* tetragonal MnNb2Ta2 (I4/mmm): PBEsol (remark: without LO-TO splitting) highest Γ-point phonon frequency 254 1/cm
* hexagonal Cu3LaGe2 (P63/mmc): MACE-MPA-0 (machine-learned potential) (remark: without LO-TO splitting) highest Γ-point phonon frequency 194 1/cm
* orthorhombic Al8Ir2W (Immm): PBEsol (remark: without LO-TO splitting) highest Γ-point phonon frequency 391 1/cm
* tetragonal Cu4Pt5 (I4/mmm): PBEsol (remark: without LO-TO splitting) highest Γ-point phonon frequency 202 1/cm
* tetragonal LaSrSi4 (I-4m2): PBEsol (remark: without LO-TO splitting) highest Γ-point phonon frequency 454 1/cm
* tetragonal AuFe2Zr3 (P4/mmm): EAM (force field) (remark: without LO-TO splitting) highest Γ-point phonon frequency 236 1/cm
* tetragonal Ga3Nb4Ta (I4/mcm): PET-OMAD-S (machine-learned potential) (remark: without LO-TO splitting) highest Γ-point phonon frequency 284 1/cm
* tetragonal Al4NiLa2Ge2 (I4/mmm): PET-OMat-S (machine-learned potential) (remark: without LO-TO splitting) highest Γ-point phonon frequency 367 1/cm
* rhombohedral Co8V5 (R-3m): MEAM (force field) (remark: without LO-TO splitting) highest Γ-point phonon frequency 362 1/cm
* tetragonal Zn2ZrY (P4/mmm): MACE-MPA-0 (machine-learned potential) (remark: without LO-TO splitting) highest Γ-point phonon frequency 142 1/cm
* tetragonal IrV8 (I4/mmm): SevenNet-l3i5 (machine-learned potential) (remark: without LO-TO splitting) highest Γ-point phonon frequency 268 1/cm
* rhombohedral In5NP2Sb2 (R3m): PBEsol (remark: without LO-TO splitting) highest Γ-point phonon frequency 506 1/cm
* tetragonal Al4Co5W (P4/mmm): PBEsol (remark: without LO-TO splitting) highest Γ-point phonon frequency 411 1/cm
* ZrRuCoGa (F-43m): PBEsol (remark: without LO-TO splitting) highest Γ-point phonon frequency 228 1/cm
* trigonal Cu4AgNi (P-3m1): EAM (force field) (remark: without LO-TO splitting) highest Γ-point phonon frequency 275 1/cm
* tetragonal RhZrMg2 (I4/mmm): PBEsol (remark: without LO-TO splitting) highest Γ-point phonon frequency 287 1/cm
* tetragonal InIr2Ca2 (P4/mbm): PBEsol (remark: without LO-TO splitting) highest Γ-point phonon frequency 259 1/cm
* tetragonal Ga3ZnY (I4mm): PBEsol (remark: without LO-TO splitting) highest Γ-point phonon frequency 273 1/cm
* trigonal NbHf2C3 (P-3m1): PBEsol (remark: without LO-TO splitting) highest Γ-point phonon frequency 648 1/cm
* monoclinic Sn3Sr2O8 (C2/m): PBEsol (remark: without LO-TO splitting) highest Γ-point phonon frequency 595 1/cm
* monoclinic CaSrO4 (C2/m): SevenNet-0+D3(BJ) (machine-learned potential) (remark: without LO-TO splitting) highest Γ-point phonon frequency 832 1/cm
* V3Mo2Pd (P4/mmm): PBEsol (remark: without LO-TO splitting) highest Γ-point phonon frequency 299 1/cm
* tetragonal BiPt2Y2 (P4/mbm): PBEsol (remark: without LO-TO splitting) highest Γ-point phonon frequency 181 1/cm
* tetragonal Sc4AsS3 (I4/mmm): PBEsol (remark: without LO-TO splitting) highest Γ-point phonon frequency 326 1/cm